Crystal	Space group	Case	Method	Remark	Result
In3Ga5N8	Pm	-	HSE06 hybrid DFT	-	calculated widest DOS gap near the Fermi level EF 1.861 eV; calculated electronic gap between occupied and empty levels 1.861 eV
CsBiH	P-1	-	DFT (PBEsol)	-	calculated band gap Eg 0.0 eV
ScPtCu	I4mm	-	BEEF-vdW	-	electronic density of states near the Fermi level (within about 0.2 eV) 0.528 states/eV per atom; average Fermi velocity 4.272 10⁵ m/s
TiFe4Au	F-43m	Mn replacing Ti, substitution level 1/4	DFT-LDA	doubtful	electronic density of states near the Fermi level (within about 0.4 eV) 1.170 states/eV per atom; degree of spin polarisation around EF -18.73 %; total magnetic moment per cell 31.59 μ_B; maximum local spin moment 3.167 μ_B
Sr2PtZn7	P-4m2	neutral Pt-on-Zn antisite (site 1 of 5), 30-atom cell	r2SCAN+SOC	-	electronic density of states near the Fermi level (within about 0.4 eV) 0.432 states/eV per atom
LaCoAs2	I4/mmm	neutral Co vacancy, calculated in a cell of 32 atoms	r2SCAN meta-GGA	-	degree of spin polarisation around EF 3.73 %; total magnetic moment per cell 6.335 μ_B; maximum local spin moment 1.158 μ_B
Sr4MoAlO8	Cmmm	neutral Sr vacancy (site 1 of 2), calculated in a cell of 28 atoms	r2SCAN meta-GGA	-	electronic density of states near the Fermi level (within about 0.4 eV) 0.000 states/eV per atom; total magnetic moment per cell 0.000 μ_B
Co2Ni5Pt3Cu6	P1	-	r2SCAN meta-GGA	-	electronic density of states near the Fermi level (within about 0.4 eV) 0.767 states/eV per atom; degree of spin polarisation around EF -56.23 %; maximum local spin moment 2.074 μ_B
Sr5SSe4	I4/mmm	neutral Se vacancy (site 1 of 2), 30-atom cell	r2SCAN+rVV10	-	total magnetic moment per cell 0.000 μ_B; maximum local spin moment 0.000 μ_B
Ti3RuZn2	P4/mmm	(110) facet, 10.9 Å thin film	DFT (PBEsol)	-	WF 4.4 eV
HfTiNbN3	P3m1	(11-20) facet, 4.6 Å thin film	HSE06 hybrid DFT	-	WF 3.4 eV
MgScPt	Pnma	(001) facet, 4.1 Å thin film	r2SCAN meta-GGA	doubtful	electronic density of states near the Fermi level (within about 0.2 eV) 0.533 states/eV per atom
PdTl2Cl6	Fm-3m	(110) facet, 13.7 Å thin film	optB88-vdW	-	ionization potential (IP) 7.4 eV
CaPtAl	P4/nmm	(100) facet, 6.3 Å thin film	MS0	doubtful: it includes the strain energy of another functional's geometry	E_surf 1.2 J/m^2
Y3GeTe2	Immm	(100) facet, 8.4 Å thin film	HSE06 hybrid DFT	-	calculated band gap Eg 0.0 eV
CdSn4Te5	I4/mmm	(001) facet, 15.5 Å thin film	r2SCAN meta-GGA	-	average nearest-neighbor distance ⟨dNN⟩ 3.054 Å; film thickness measured between the outermost atomic centers 12.56 Å; shortest interatomic contact 2.986 Å